ordered Sn0.125Si0.375Ge0.5 (Pm), neutral Si vacancy (site 1 of 6), 32-atom simulation cell, with respect to the elemental phases; TPSS (remark: doubtful: it includes the strain energy of another functional's geometry); ΔE_f: 1.60 eV
NiV6P (P3); PBEsol; formation energy from the elements: -0.43 eV atom⁻¹
Ag3Sc3Te2Se4 (C2/m); r²SCAN; isotropic aggregate V_S: 1.865 km s⁻¹; θ_D from the mean sound velocity: 218.1 K
YHOS (P2_1/m), Zr on the Y site, 1 out of 8; r2SCAN+D3(BJ); calculated maximum gap around the Fermi energy: 2.406 eV; calculated energy gap between occupied and unoccupied states: 0.342 eV
Ti2PSe2 (R-3m); HSE06+D3(BJ); calculated bandgap energy: 0.00 eV
ZnNi2Mn (Fm-3m); r2SCAN+rVV10; near-Fermi-level density of states (DOS, window half-width ≈ 0.2 eV): 0.290 states/eV per atom; avg. Fermi velocity v_F: 6.971 10⁵ m/s; electron spin polarization in an energy window around E_F: 10.11 %; highest spin moment of any atom: 3.705 μB
ZrTiSi (I4/mmm), (001) surface, 7.3 Å film; HSE06 (remark: doubtful: it includes the strain energy of another functional's geometry); surface energy σ: 1.84 J/m²
PtCoF6 (R-3), Cr on the Co site, 1 out of 4; r2SCAN+rVV10; total spin moment m_s of the cell: 11 μB; highest spin moment of any atom: 2.700 μB
Zn2Cd2SSeTe2 (P-4); r²SCAN; V/N: 27.6 Å^3/atom
AlIn2N3 (P-3m1), (11-20) surface plane, 9.4 Å thin film; HSE06; calculated bandgap energy: 0.22 eV
NaRbS (P4/nmm), Ag on the Na site, 1 out of 8; HSE06 (remark: doubtful: it includes the strain energy of another functional's geometry); substitutional energy: 1.36 eV
Mg2BaP2O8 (P-3); HSE06; formation energy from the elements: -2.91 eV atom⁻¹
SrMg4Ga2 (Cmmm), (100) surface, 11.3 Å film; r2SCAN+SOC; near-Fermi-level density of states (DOS, window half-width ≈ 0.2 eV): 0.508 states/eV per atom
zirconium tritelluride, neutral Te vacancy (next to 4 Zr) in a sheet, 32-site supercell, μ_Te at the Te-rich limit; PBEsol; ΔE_f: 2.25 eV
Cd5S2Se3 (I-4m2); PBEsol; V/N: 26.7 Å^3/atom
Fe4RuV5 (P4/mmm), (110) surface plane, 8.1 Å thin film; r²SCAN (remark: doubtful); net magnetization: 0.08 Bohr magnetons per atom
ZrMgLi2Se4 (P2/m); AM05; m_h* (harmonic average over directions): 0.390 mₑ
Zr4AuIn3 (P4/mmm), Hf substituting for Zr (next to 8 In and 4 Zr), 1 in 16; r²SCAN; substitutional energy: 0.37 eV
PbSnRu2O6 (R3), Cr substituting for Ru (site 1 of 2), 1 in 6; r²SCAN; near-Fermi-level density of states (DOS, window half-width ≈ 0.4 eV): 0.375 states/eV per atom; electron spin polarization in an energy window around E_F: -75.59 %; total spin moment m_s of the cell: 8 μB; highest spin moment of any atom: 2.557 μB
Ti2ZrMoC4 (R3m); LDA; near-Fermi-level density of states (DOS, window half-width ≈ 0.2 eV): 0.295 states/eV per atom
Mn2Sc2CSi2 (I4/mmm); PBEsol (remark: without LO-TO splitting); highest phonon wavenumber at q = 0 (without LO–TO splitting): 659 cm-1
AgLaGeTe3 (P2_1/m), neutral Te antisite on the Ge site, 24-atom simulation cell, with respect to the elemental phases; MS-PBEl (remark: doubtful: it includes the strain energy of another functional's geometry); ΔE_f: 1.22 eV
SnTiSrBaO6 (F-43m); PBEsol; formation energy from the elements: -2.80 eV atom⁻¹
AuHf4S8 (F-43m), (001) surface plane, 5.2 Å thin film; PBEsol; average nearest-neighbor distance: 2.424 Å; film thickness (nucleus to nucleus): 2.942 Å; minimum nearest-neighbour distance: 2.405 Å